DFT results

amorphous In-Ga-Zn-O (In:Ga:Zn = 1:1:2), O atom (bonded to 2 In and 1 Zn; 2.81 Å from the defect) at an O vacancy holding two H (charge 0; as two H on metals; the missing O was bonded to 1 Ga and 2 Zn; nearest metals Ga at 1.9 Å, Zn at 1.9 Å, Zn at 2.1 Å, Zn at 3.1 Å and Ga at 3.3 Å) by LAK on r²SCAN geometries (remark: such values missed their lab check; a learned potential made the glass) -> ¹⁷O quadrupole coupling C_Q (eQV_zz/h) 4.76 MHz
amorphous In-Ga-Zn-O (In:Ga:Zn = 5:1:3), Ga atom (bonded to 4 O; 3.70 Å from the defect) at an O vacancy with one H 2.4 Å away (charge -1; as H on metal; the missing O was bonded to 2 In, 1 Ga and 1 Zn; the metals nearest to the vacant site are In at 1.5 Å, In at 1.8 Å, Zn at 2.6 Å, Ga at 2.9 Å and Zn at 3.7 Å) by LAK on r²SCAN geometries (remark: such values missed their lab check; a learned potential made the glass; it may ionize in a larger cell; metals trap two of the electrons, and in HSE06 such forms are almost never as stable as charge +1) -> gallium-71 quadrupolar coupling C_Q -8.6 MHz
hexagonal HfB₂ (#191), diffusion of interstitial N, in the (001) plane, along the fastest direction, NH₃ and H₂ at 1 bar each, hypothetical dilute solid solution with no compound phases by PBEsol + harmonic transition-state theory on rescaled r²SCAN geometries and vibrations (remark: not checked against measurements; a lower path may have been missed) -> log10 permeability in atoms/(m·s) at 100 °C -52.9, log10 permeability in atoms/(m·s) at 400 °C -18.9, log10 permeability in atoms/(m·s) at 800 °C -2.9
reactant adduct in the vapor-phase ligand-exchange step WOF₄ + SiH(CH₃)₃ → WH(O)F₃ + SiF(CH₃)₃, S = 0 by ωB97X-D3(BJ) -> distance between the Si and F atoms that become bonded in the reaction 3.15 Å, Si–F Mayer BO (bond made in the reaction) 0.00
dissociation of adsorbed H₂ into 2 H adatoms on Ir(211) at a Cp coverage of 2.2 nm⁻², surface cell area 1.82 nm² by r²SCAN+rVV10//rev-vdW-DF2 (remark: the same calculation in rev-vdW-DF2 missed its lab check on clean surfaces' barriers; any barrier to entering the layer is left out; the saddle is mainly another motion than the bond's breaking) -> transition-state energy relative to the gas-phase reactant -0.07 eV
HfO₂ with an amorphous structure, one triplet O2 molecule, lowest-energy interstitial site of one cell, centre 2.08 Å from the nearest pristine host atom, shortest nonbonded contact O···O 2.29 Å by r²SCAN+rVV10 (remark: not checked against measurements; a learned potential made the glass; bonds of the glass change; the search can miss sites where the gas takes an electron or reacts; the gas is partly an ion, which semilocal DFT favours) -> E(host + dissolved gas) − E(host) − E(free gas) 1.04 eV, zero-point correction to the dissolution energy 0.06 eV
solid Zn(tmeda)(C8H4F3O2S)2 (C8H4F3O2S has SMILES O=C(C=C([O-])C(F)(F)F)c1cccs1), molecular solid, P21/c, 4 f.u. per primitive cell by rev-vdW-DF2 (remark: this method missed its lab check on differences between like compounds; melting and decomposition are ignored; this method overstates metal-organics' vapor pressures, on average over tenfold; a very soft mode may overstate the entropy and pressure; this functional's sublimation energies depend on the pseudopotentials) -> log₁₀(P_sat/Pa) at 150 °C 0.5
amorphous In-Ga-Zn-O (In:Ga:Zn = 3:1:1), O atom (bonded to 3 In and 1 Ga; to 2 In and 1 Ga without the defect; 2.40 Å from the defect) at interstitial H (charge -1; as a hydroxyl; nearest metals Ga at 2.4 Å, Ga at 2.4 Å, In at 3.0 Å, In at 3.0 Å and Zn at 3.3 Å) by HSE06 on r²SCAN geometries (remark: such values missed their lab check; a learned potential made the glass; metals trap two of the electrons, and in HSE06 such forms are almost never as stable as charge +1; includes a lasting rearrangement of the glass) -> ¹⁷O quadrupole coupling C_Q (eQV_zz/h) 2.96 MHz